First-principles data

Ga3 Ru4 W1 in R-3m by r2SCAN => shear modulus of elasticity 108 GPa, Young's modulus (Y) 284 GPa, Poisson ratio 0.31, calculated density 11.9 g/cm³, incompressibility K 252 GPa, universal anisotropy index A^U 0.01